{"formula": "Sb2SeBr", "sg": "R-3m", "xc": "r2SCAN+rVV10", "mh (∥ ab) [mₑ]": 0.27}
{"formula": "NiIr2S4", "sg": "Fd-3m", "xc": "r²SCAN", "bulk modulus [GPa]": 94}
{"formula": "Ba2CrO3Cl", "sg": "P4/nmm", "xc": "r2SCAN+U", "n-type DOS effective mass [mₑ]": 1.2, "effective conduction band density of states (300 K) [cm⁻³]": 3.5e+19, "separation between the lowest conduction band and the next one of the same spin [eV]": 0.54, "effective mass of a hole (m*h) [mₑ]": 4.1, "valence-band density-of-states effective mass [mₑ]": 5.4, "effective density of states in the valence band at 300 K [cm⁻³]": 3.1e+20}
{"formula": "TiIr2Pt", "sg": "P4/mmm", "xc": "r²SCAN", "bulk modulus [GPa]": 304}
{"formula": "Sr3Au11", "sg": "Immm", "xc": "r²SCAN", "N_4d(EF) of Sr in states/(eV·Sr atom)": 0.24, "N_5d(EF) of Au in states/(eV·Au atom)": 0.058}
{"formula": "La2CoPtO6", "sg": "R-3", "xc": "r2SCAN+U", "mean local plus induced spin moment per Co atom [Bohr magnetons]": 3}
{"formula": "V3O5F", "sg": "Pmn21", "xc": "r2SCAN+U", "electron m* (∥ c) [mₑ]": 1.7, "electron mass parallel to the a-axis [mₑ]": 4.3, "electron effective mass along b [mₑ]": 37}
{"formula": "CePuN2", "sg": "R-3m", "xc": "r²SCAN", "enthalpy of formation [eV/atom]": -1.65}
{"formula": "C16H14BrCuN2O", "sg": "P-1", "xc": "r2SCAN+rVV10", "N 2p orbital occupancy per atom": 3.2, "barycentre of the filled part of the N 2p band referenced to the valence band edge Ev [eV]": -6.33, "H 1s orbital occupancy per atom": 0.7, "barycentre of the filled part of the H 1s band referenced to the valence band edge Ev [eV]": -6.56, "Cu 3d orbital occupancy per atom": 9.7, "barycentre of the filled part of the Cu 3d band referenced to the valence band edge Ev [eV]": -1.24}
{"formula": "pyrite-type CoPS", "xc": "r²SCAN", "enthalpy of formation [eV/atom]": -0.59}
{"formula": "AgFe2F8", "sg": "C2/m", "xc": "r2SCAN+U", "electron band mass [mₑ]": 5.60}
{"formula": "Ba2SmBiO6", "sg": "R-3", "xc": "r²SCAN", "nearest-neighbour Bi–O distance [angstrom]": 2.10, "nearest-neighbour Sm–O distance [angstrom]": 2.29, "nearest-neighbour Ba–O distance [angstrom]": 2.75}